compound & symmetry & case & method & remark & result \\
\hline
In5GaAlP7 & R3m & neutral vacant P site (Va_{P}) (site 7 of 7), supercell size: 42 atoms & HSE06 & doubtful & calculated widest DOS gap near the Fermi level E_F 0.512 eV; net spin magnetic moment per cell 1 μB \\
CuAlSeTe & Cc & - & PBEsol & - & compression modulus 65 GPa \\
Mg2Cd2HgSSe4 & Pm & - & PET-MAD-S 1.6 (machine-learned potential) & - & highest zone-center phonon frequency of the computed cell 328.1 cm^-1; ΔH_mix relative to Mg2Cd3SSe4 (R3m) and Mg2Hg3SSe4 (R3m) 1.283 meV atom⁻¹ \\
SrCaMg8Ge6 & I4/mmm & - & rev-vdW-DF2 & doubtful: it includes the strain energy of another functional's geometry & ΔH_mix relative to SrMg4Ge3 (P4/mmm) and CaMg4Ge3 (P4/mmm) 1.060 meV atom⁻¹ \\
Zn4S3Se & R3m & Cu incorporated on the Zn sublattice (Cu_{Zn}) (site 3 of 4), 1/16 substitution & r²SCAN+rVV10 & doubtful: the moment doesn't fit the electron count, so bands are partly filled on this k-mesh & net spin magnetic moment per cell 0.592 μB; highest spin magnetic moment among all atomic sites 0.297 μB \\
Cu3AsS4 & P-43m & - & PBEsol & - & DOS within ~0.4 eV of E_F 0.394 states/eV per atom \\
Ir3Zn2Ga & Cmmm & (010) surface, 12.7 Å film & r2SCAN & - & work function Φ 5.03 eV \\
Zr3ZnIn2 & P4/mmm & neutral H in an interstitial position (H_{i}), 24-atom supercell, referenced to the pure elements & LDA & doubtful: it includes the strain energy of another functional's geometry & ΔE_f -0.34 eV \\
RuIr3Si2 & Pmc21 & Fe substituting for Ir (next to 6 Ir, 2 Ru and 5 Si), 1 in 12 & PBEsol & - & substitution energy E_sub 0.38 eV \\
Ir2Rh9Pt & P4/mmm & - & BEEF-vdW & - & DOS within ~0.4 eV of E_F 1.356 states/eV per atom \\
InS (indium(II) sulfide) & Pnnm & Fe incorporated on the S sublattice (Fe_{S}), 1/16 substitution & PBEsol & doubtful: it relaxed to a cell whose proportions differ from the given one's by over 8% & substitution energy E_sub 3.78 eV \\
HgSnS & P3m1 & (11-20) facet, t_film = 9.9 Å & r2SCAN & - & calculated band gap 1.26 eV \\